We ran r²SCAN shifted to the HSE06 gap on Ra2CmTaO6 in Fm-3m and found that its RI (long-wavelength limit) is 2.06, its electronic dielectric constant is 4.23, its refractive index at 589 nm is 2.10, its Abbe number V_d is 33, its threshold energy for direct absorption of 1 per micrometer is 4.11 eV and its calculated onset–gap separation (E_onset − E_gap) is 0.02 eV.